{"compound": "m-zirconium oxide", "system": "Li dopant on a Zr site, charge -1, C1 symmetry, atom: the defect's Li, with 5 O as neighbours", "method": "r2SCAN meta-GGA", "ωE (stiffest axis, all other atoms clamped) [cm-1]": 403, "middle principal Einstein frequency of the atom with the rest of the lattice held fixed [cm-1]": 321, "lowest principal Einstein frequency of the atom with the rest of the lattice held fixed [cm-1]": 246}
{"compound": "β-Ga2O3", "space_group": "C2/m", "system": "S on O's site, charge +2, at a 3-fold site of O, C1 symmetry, atom: the defect's S, with 1 O and 3 Ga as neighbours", "method": "HSE06 at r2SCAN's lattice", "ωE (stiffest axis, all other atoms clamped) [cm-1]": 480}
{"compound": "wurtzite gallium(III) nitride", "system": "Mn dopant on a Ga site complexed with a F dopant on a N site, charge +1, Cs symmetry, atom: the defect's F, with 3 Ga and 1 Mn as neighbours", "method": "r2SCAN meta-GGA", "ωE (stiffest axis, all other atoms clamped) [cm-1]": 261, "middle principal Einstein frequency of the atom with the rest of the lattice held fixed [cm-1]": 255, "lowest principal Einstein frequency of the atom with the rest of the lattice held fixed [cm-1]": 237}
{"compound": "MgO", "space_group": "Fm-3m", "system": "N on O's site, charge +4, Cs symmetry, atom: the defect's N, with 2 O and 4 Mg as neighbours", "method": "r2SCAN meta-GGA", "ωE (stiffest axis, all other atoms clamped) [cm-1]": 774, "middle principal Einstein frequency of the atom with the rest of the lattice held fixed [cm-1]": 634, "lowest principal Einstein frequency of the atom with the rest of the lattice held fixed [cm-1]": 585}
{"compound": "baddeleyite-type hafnium dioxide", "system": "H interstitial defect complexed with a Nb dopant on a Hf site, charge -1, C1 symmetry, atom: the defect's H, with 1 Nb, 3 O and 1 Hf as neighbours", "method": "r2SCAN meta-GGA", "ωE (stiffest axis, all other atoms clamped) [cm-1]": 1757, "middle principal Einstein frequency of the atom with the rest of the lattice held fixed [cm-1]": 1220, "lowest principal Einstein frequency of the atom with the rest of the lattice held fixed [cm-1]": 919}
{"compound": "rutile germanium oxide", "space_group": "#136", "system": "H interstitial defect complexed with a N dopant on an O site, charge 0, Cs symmetry, atom: the defect's H, with 1 N as neighbours", "method": "r2SCAN meta-GGA", "ωE (stiffest axis, all other atoms clamped) [cm-1]": 3305, "middle principal Einstein frequency of the atom with the rest of the lattice held fixed [cm-1]": 1332, "lowest principal Einstein frequency of the atom with the rest of the lattice held fixed [cm-1]": 1026}
{"compound": "c-silicon", "system": "Te at a substitutional site complexed with S at a substitutional site, charge +2, C3v symmetry, atom: the defect's S, with 3 Si as neighbours", "method": "RPBE at r2SCAN's lattice", "Einstein wavenumber ν̃_E in the stiffest direction with the remaining atoms held fixed (supercell of 64 sites, one k-point) [cm-1]": 309}
{"compound": "4H-silicon carbide", "system": "Cl dopant on a C site complexed with a C-on-Si antisite, 4H polytype, charge 0, Cs symmetry, atom: the defect's C, with 3 C as neighbours", "method": "RPBE at r2SCAN's lattice", "ωE (stiffest axis, all other atoms clamped) [cm-1]": 767}
{"compound": "cubic indium(III) phosphide", "space_group": "#216", "system": "P vacancy complexed with a N dopant on a P site, charge +1, C1 symmetry, atom: the defect's N, with 4 In as neighbours", "method": "r2SCAN meta-GGA", "remark": "the structure may be metastable in r2SCAN", "ωE (stiffest axis, all other atoms clamped) [cm-1]": 475, "middle principal Einstein frequency of the atom with the rest of the lattice held fixed [cm-1]": 414, "lowest principal Einstein frequency of the atom with the rest of the lattice held fixed [cm-1]": 386}
{"compound": "2H-WSe2", "space_group": "P63/mmc", "system": "Cl on Se's site next to interstitial H, 2H polytype, at the measured lattice, charge -1, Cs symmetry, atom: the defect's H, with 2 W and 1 Cl as neighbours", "method": "r2SCAN meta-GGA", "ωE (stiffest axis, all other atoms clamped) [cm-1]": 1383, "middle principal Einstein frequency of the atom with the rest of the lattice held fixed [cm-1]": 1276, "lowest principal Einstein frequency of the atom with the rest of the lattice held fixed [cm-1]": 816}
{"compound": "hexagonal lanthanum(III) oxide", "space_group": "#164", "system": "Si dopant on a La site complexed with an Al dopant on a La site, charge -1, C1 symmetry, atom: the defect's Si, with 3 O as neighbours", "method": "r2SCAN meta-GGA", "remark": "the structure may be metastable in r2SCAN", "ωE (stiffest axis, all other atoms clamped) [cm-1]": 507, "middle principal Einstein frequency of the atom with the rest of the lattice held fixed [cm-1]": 474, "lowest principal Einstein frequency of the atom with the rest of the lattice held fixed [cm-1]": 387}
{"compound": "zinc-blende gallium(III) arsenide", "system": "S dopant on an As site complexed with a Cu dopant on a Ga site, charge -1, C3v symmetry, atom: the defect's S, with 1 Cu and 3 Ga as neighbours", "method": "r2SCAN meta-GGA", "ωE (stiffest axis, all other atoms clamped) [cm-1]": 261, "middle principal Einstein frequency of the atom with the rest of the lattice held fixed [cm-1]": 261, "lowest principal Einstein frequency of the atom with the rest of the lattice held fixed [cm-1]": 242, "Einstein wavenumber ν̃_E in the stiffest direction with the remaining atoms held fixed (supercell of 64 sites, one k-point) [cm-1]": 260}